When Pd replacing Ti (Pd_Ti) in rutile TiO₂ (charge +1, spin 1/2, about C1 symmetry, nucleus: Pd with 6 O at 1.94 to 1.98 Å, part of the defect, 1.94 Å from the atom with the most spin) is calculated with DD-PBE0 on HSE06 geometries (remark: transition-metal guests' couplings missed their lab check; a lower, rearranged state exists; the orbital term is left out, and may be large), the axial ¹⁰⁵Pd hyperfine coupling b (A∥ = a + 2b) is 8.12 MHz.